DFT results

crystal	symmetry	theory	result
ordered Hf0.75Zr0.25Bi	Pmmn, orthorhombic	r2SCAN+rVV10	Hf 5d orbital occupancy per atom 3.0; occupied Hf 5d band center relative to the Fermi level -1.66 eV; Zr 4d orbital occupancy per atom 3.1; occupied Zr 4d band center relative to the Fermi level -1.57 eV; Bi 6s orbital occupancy per atom 1.7; occupied Bi 6s band center relative to the Fermi level -10.82 eV
CaFeO6Pu	P-31c, trigonal	r2SCAN+U	Fe 3d orbital occupancy per atom 5.6; centre of gravity of the occupied Fe 3d states with respect to the top of the valence band -5.60 eV; Pu 6d orbital occupancy per atom 1.6; centre of gravity of the occupied Pu 6d states with respect to the top of the valence band -3.79 eV; Pu 5f orbital occupancy per atom 4.7; centre of gravity of the occupied Pu 5f states with respect to the top of the valence band -2.14 eV
Y3Nb2Al9	Immm	r²SCAN	Y 4d orbital occupancy per atom 2.1; occupied Y 4d band center relative to the Fermi level -1.97 eV; Nb 4d orbital occupancy per atom 4.5; occupied Nb 4d band center relative to the Fermi level -1.73 eV; Al 3p orbital occupancy per atom 2.2; occupied Al 3p band center relative to the Fermi level -2.86 eV
perovskite dysprosium cobaltite	-	r2SCAN+U	Dy 5d orbital occupancy per atom 1.2; centre of gravity of the occupied Dy 5d states with respect to the top of the valence band -3.15 eV; Co 3d orbital occupancy per atom 7.1; centre of gravity of the occupied Co 3d states with respect to the top of the valence band -2.19 eV; O 2p orbital occupancy per atom 4.9; centre of gravity of the occupied O 2p states with respect to the top of the valence band -2.62 eV
Au3Ba2MgZn4	P-4m2, tetragonal	r²SCAN	Ba 5p orbital occupancy per atom 6.0; occupied Ba 5p band center relative to the Fermi level -13.77 eV; Au 5d orbital occupancy per atom 9.8; occupied Au 5d band center relative to the Fermi level -4.79 eV; Zn 3d orbital occupancy per atom 10; occupied Zn 3d band center relative to the Fermi level -7.53 eV
ScMg3	Fm-3m	r²SCAN	Sc 3d orbital occupancy per atom 2.4; occupied Sc 3d band center relative to the Fermi level -1.16 eV
Al2Mo3V3	R32, rhombohedral	r²SCAN	V 3d orbital occupancy per atom 3.9; occupied V 3d band center relative to the Fermi level -1.55 eV; Mo 4d orbital occupancy per atom 5.4; occupied Mo 4d band center relative to the Fermi level -2.14 eV; Al 3p orbital occupancy per atom 2.4; occupied Al 3p band center relative to the Fermi level -2.73 eV
Zr2BBi	P63/mmc	r²SCAN	Bi 6p orbital occupancy per atom 3.4; occupied Bi 6p band center relative to the Fermi level -3.11 eV
In4La3	Immm, orthorhombic	r²SCAN	In 5p orbital occupancy per atom 2.2; occupied In 5p band center relative to the Fermi level -1.66 eV
Y5RhTe4	I4/mmm	r2SCAN+rVV10	Te 5p orbital occupancy per atom 4.5; occupied Te 5p band center relative to the Fermi level -4.16 eV
AlGeRe	I4mm, tetragonal	r²SCAN	Re 5d orbital occupancy per atom 6.3; centre of gravity of the occupied Re 5d states with respect to the top of the valence band -2.85 eV; Al 3p orbital occupancy per atom 2.1; centre of gravity of the occupied Al 3p states with respect to the top of the valence band -5.01 eV; Ge 4s orbital occupancy per atom 1.2; centre of gravity of the occupied Ge 4s states with respect to the top of the valence band -9.52 eV
C14H15ClN2OPd	P-1, triclinic	r2SCAN+rVV10	N 2p orbital occupancy per atom 3.4; centre of gravity of the occupied N 2p states with respect to the top of the valence band -5.71 eV; H 1s orbital occupancy per atom 0.6; centre of gravity of the occupied H 1s states with respect to the top of the valence band -5.88 eV; Pd 4d orbital occupancy per atom 8.8; centre of gravity of the occupied Pd 4d states with respect to the top of the valence band -1.68 eV